Simulation summary

scission of a ring bond in cyclo[C(C)CHCHCHCH]*, yielding CHCHCHCHCC*, on Mo(110)
functional: rev-vdW-DF2
d(C–C) at the saddle point for the bond being cleaved: 2.00 Å
ν_imag of the transition state (magnitude, slab frozen): 353 cm-1
net adsorbate charge at the transition state from Bader analysis: -1.86 e
ZPE(TS) − ZPE(reactant state): -0.05 eV

CHCHCHCHCCHCHCH(a) → CHCHCHCHC(a) + CHCHCH(a), θ-CuAl₂(001), Al termination
functional: rev-vdW-DF2
remark: the surface itself rearranges
d(C–C) at the saddle point for the bond being cleaved: 2.35 Å
ν_imag of the transition state (magnitude, slab frozen): 289 cm-1
net adsorbate charge at the transition state from Bader analysis: -5.12 e
ZPE(TS) − ZPE(reactant state): -0.07 eV

CHCO(a) → CH(a) + CO(a) on the cobalt (0001) surface
functional: rev-vdW-DF2
d(C–C) at the saddle point for the bond being cleaved: 1.76 Å
ν_imag of the transition state (magnitude, slab frozen): 409 cm-1
net adsorbate charge at the transition state from Bader analysis: -0.80 e
ZPE(TS) − ZPE(reactant state): -0.05 eV

the reaction CHC* → CH* + C* on Co/Si-terminated CoSi2(110)
functional: rev-vdW-DF2
d(C–C) at the saddle point for the bond being cleaved: 2.72 Å
ν_imag of the transition state (magnitude, slab frozen): 173 cm-1
net adsorbate charge at the transition state from Bader analysis: -3.18 e
ZPE(TS) − ZPE(reactant state): -0.05 eV

scission of a ring bond in cyclo[CH(O)CHCHCHCH]*, yielding CHCHCHCHCHO*, on Ir(111)
functional: rev-vdW-DF2
d(C–C) at the saddle point for the bond being cleaved: 2.16 Å
ν_imag of the transition state (magnitude, slab frozen): 398 cm-1
net adsorbate charge at the transition state from Bader analysis: -0.46 e
ZPE(TS) − ZPE(reactant state): -0.08 eV

CH₃CH* → CH₃* + CH* on Al-terminated Al₃Ti(110)
functional: rev-vdW-DF2
d(C–C) at the saddle point for the bond being cleaved: 2.17 Å
ν_imag of the transition state (magnitude, slab frozen): 519 cm-1
net adsorbate charge at the transition state from Bader analysis: -1.76 e
ZPE(TS) − ZPE(reactant state): -0.08 eV

CCHCHCC(a) → CHCHC(a) + C2(a) on the ruthenium (101̄5) surface
functional: rev-vdW-DF2
d(C–C) at the saddle point for the bond being cleaved: 2.01 Å
ν_imag of the transition state (magnitude, slab frozen): 447 cm-1
net adsorbate charge at the transition state from Bader analysis: -1.45 e
ZPE(TS) − ZPE(reactant state): -0.06 eV

CHCHCHCHCH(a) → CHCHCH(a) + C₂H₂(a) on the copper (111) surface
functional: rev-vdW-DF2
d(C–C) at the saddle point for the bond being cleaved: 2.19 Å
ν_imag of the transition state (magnitude, slab frozen): 220 cm-1
net adsorbate charge at the transition state from Bader analysis: -1.17 e
ZPE(TS) − ZPE(reactant state): -0.07 eV

decomposition of adsorbed CHCHCHCHCH to adsorbed CHCHCHCH and adsorbed CH on N/Ti-terminated TiN(100)
functional: rev-vdW-DF2
d(C–C) at the saddle point for the bond being cleaved: 2.33 Å
ν_imag of the transition state (magnitude, slab frozen): 161 cm-1
net adsorbate charge at the transition state from Bader analysis: -0.97 e
ZPE(TS) − ZPE(reactant state): -0.03 eV

decomposition of adsorbed CHCHCH to adsorbed C₂H₂ and adsorbed CH on Al/Rh-terminated RhAl(110)
functional: rev-vdW-DF2
remark: the saddle has no imaginary mode on a rigid slab; the barrier may be too low, as DFT didn't follow the whole path
d(C–C) at the saddle point for the bond being cleaved: 2.36 Å
net adsorbate charge at the transition state from Bader analysis: -1.74 e
ZPE(TS) − ZPE(reactant state): -0.10 eV

CHCC* → CH* + C2* on Si-terminated NbSi₂(101̄2)
functional: rev-vdW-DF2
d(C–C) at the saddle point for the bond being cleaved: 2.00 Å
ν_imag of the transition state (magnitude, slab frozen): 437 cm-1
net adsorbate charge at the transition state from Bader analysis: -3.18 e
ZPE(TS) − ZPE(reactant state): -0.07 eV

decomposition of adsorbed CCHCHCHCCC to adsorbed CCHCHCHC and adsorbed C2 on Al/Ni-terminated NiAl(110)
functional: rev-vdW-DF2
d(C–C) at the saddle point for the bond being cleaved: 2.05 Å
ν_imag of the transition state (magnitude, slab frozen): 302 cm-1
net adsorbate charge at the transition state from Bader analysis: -3.33 e
ZPE(TS) − ZPE(reactant state): -0.07 eV

the reaction CHC* → CH* + C* on Si-terminated Mo3Si(110)
functional: rev-vdW-DF2
d(C–C) at the saddle point for the bond being cleaved: 2.11 Å
ν_imag of the transition state (magnitude, slab frozen): 398 cm-1
net adsorbate charge at the transition state from Bader analysis: -2.04 e
ZPE(TS) − ZPE(reactant state): -0.08 eV

C6* (chain) → CCCC* + C2* on Rh(211), chain-C6: a chain of bare carbon atoms
functional: rev-vdW-DF2
d(C–C) at the saddle point for the bond being cleaved: 2.04 Å
ν_imag of the transition state (magnitude, slab frozen): 559 cm-1
net adsorbate charge at the transition state from Bader analysis: -1.51 e
ZPE(TS) − ZPE(reactant state): -0.07 eV

CHC(C)NCHC(a) → CCHNCC(a) + CH(a) on the nickel (111) surface
functional: rev-vdW-DF2
d(C–C) at the saddle point for the bond being cleaved: 1.94 Å
ν_imag of the transition state (magnitude, slab frozen): 437 cm-1
net adsorbate charge at the transition state from Bader analysis: -1.20 e
ZPE(TS) − ZPE(reactant state): -0.06 eV

surface reaction (CH₃)₃CN* → CH₃C(CH₃)N* + CH₃* on the N termination of ε-phase TaN(101̄1)
functional: rev-vdW-DF2
d(C–C) at the saddle point for the bond being cleaved: 2.19 Å
ν_imag of the transition state (magnitude, slab frozen): 357 cm-1
net adsorbate charge at the transition state from Bader analysis: -1.05 e
ZPE(TS) − ZPE(reactant state): -0.08 eV

decomposition of adsorbed C₂H₅ to adsorbed CH₃ and adsorbed CH₂ on Al/Ir-terminated IrAl(110)
functional: rev-vdW-DF2
d(C–C) at the saddle point for the bond being cleaved: 1.93 Å
ν_imag of the transition state (magnitude, slab frozen): 544 cm-1
net adsorbate charge at the transition state from Bader analysis: -0.39 e
ZPE(TS) − ZPE(reactant state): -0.09 eV

elementary step CH₃C(ads) → CH₃(ads) + C(ads) on tetragonal WSi₂(112) with Si termination
functional: rev-vdW-DF2
d(C–C) at the saddle point for the bond being cleaved: 2.09 Å
ν_imag of the transition state (magnitude, slab frozen): 456 cm-1
net adsorbate charge at the transition state from Bader analysis: -1.94 e
ZPE(TS) − ZPE(reactant state): -0.10 eV

decomposition of adsorbed CH₃CCHC(CH₃)O to adsorbed CH₃C(CH)O and adsorbed CH₃C on Al/Co-terminated CoAl(110)
functional: rev-vdW-DF2
d(C–C) at the saddle point for the bond being cleaved: 1.86 Å
ν_imag of the transition state (magnitude, slab frozen): 341 cm-1
net adsorbate charge at the transition state from Bader analysis: -1.50 e
ZPE(TS) − ZPE(reactant state): -0.03 eV

CCCC* → 2 C2* on Ni/Si-terminated NiSi(111)
functional: rev-vdW-DF2
remark: the saddle has no imaginary mode on a rigid slab
d(C–C) at the saddle point for the bond being cleaved: 2.36 Å
net adsorbate charge at the transition state from Bader analysis: -3.86 e
ZPE(TS) − ZPE(reactant state): -0.09 eV

loss of a C atom from CCC* to the Co/Si-terminated CoSi(100) surface, leaving C2* + C*
functional: rev-vdW-DF2
d(C–C) at the saddle point for the bond being cleaved: 2.12 Å
ν_imag of the transition state (magnitude, slab frozen): 398 cm-1
net adsorbate charge at the transition state from Bader analysis: -2.99 e
ZPE(TS) − ZPE(reactant state): -0.06 eV

CHCHC* → CHC* + CH* on Si-terminated TaSi₂(101̄2)
functional: rev-vdW-DF2
remark: a much lower path may exist
d(C–C) at the saddle point for the bond being cleaved: 2.25 Å
ν_imag of the transition state (magnitude, slab frozen): 298 cm-1
net adsorbate charge at the transition state from Bader analysis: -3.12 e
ZPE(TS) − ZPE(reactant state): -0.11 eV

CCCC* → 2 C2* on the Si-terminated (112) surface of tetragonal MoSi₂
functional: rev-vdW-DF2
remark: the saddle has no imaginary mode on a rigid slab; the surface itself rearranges; the barrier may be too low, as DFT didn't follow the whole path
d(C–C) at the saddle point for the bond being cleaved: 2.74 Å
net adsorbate charge at the transition state from Bader analysis: -4.68 e
ZPE(TS) − ZPE(reactant state): -0.12 eV

scission of chemisorbed C₂H₅ into adsorbed CH₃ and adsorbed CH₂ on CsCl-type RuSi(110) with Ru/Si termination
functional: rev-vdW-DF2
d(C–C) at the saddle point for the bond being cleaved: 2.00 Å
ν_imag of the transition state (magnitude, slab frozen): 536 cm-1
net adsorbate charge at the transition state from Bader analysis: -0.69 e
ZPE(TS) − ZPE(reactant state): -0.11 eV

CH₂CCH₂* → CH₂C* + CH₂* on Si-terminated IrSi(011) (lattice parameters b < a < c)
functional: rev-vdW-DF2
d(C–C) at the saddle point for the bond being cleaved: 1.96 Å
ν_imag of the transition state (magnitude, slab frozen): 437 cm-1
net adsorbate charge at the transition state from Bader analysis: -1.24 e
ZPE(TS) − ZPE(reactant state): -0.09 eV